Within rev-vdW-DF2, monoclinic ordered LiAlSe1.5Te0.5 [Pm] is found to have a mean distance from the Li site to its 4 nearest neighbours of 2.707 Å. Within GGA-PBEsol, Li$_{3}$AsSSe$_{3}$ [Cm, monoclinic] is found to have a mean distance from the Li site to its 4 nearest neighbours of 2.514 Å. Ba2Li2HfS5 [C2/m] was studied in r²SCAN, where its mean distance from the Li site to its 4 nearest neighbours equals 2.406 Å.